At the r2SCAN ΔSCF level, a Ga atom (with a share of the trapped electrons; neighbours O at 1.84, 1.90 and 1.91 Å; nearest metal Ga at 2.47 Å; 1.73 Å from the defect) at an O vacancy (charge 0; the missing O was bonded to 3 Ga; nearest metals Ga at 1.4 Å, Ga at 1.7 Å, Ga at 2.1 Å, Ga at 3.1 Å and Ga at 3.6 Å) in amorphous In-Ga mixed oxide with a molar In-to-Ga ratio of 1:5 (remark: not checked against measurements; a learned potential made the glass) shows a Ga 2p BE shift vs. mean Ga BE of the defect-free film of -0.45 eV.